Computed values

Within DD-RSH-CAM, Ru at an interstitial site in orthorhombic lead zirconate (remark: this charge state isn't settled) is found to have a minimum Ru–O interatomic distance in charge state +5 of 1.86 Å, a minimum Ru–O interatomic distance in charge state +4 of 1.86 Å, a minimum Ru–O interatomic distance in charge state +3 of 1.91 Å, a minimum Ru–O interatomic distance in charge state +2 of 2.11 Å, a minimum Ru–O interatomic distance in charge state +1 of 2.13 Å and a minimum Ru–O interatomic distance in charge state 0 of 2.13 Å.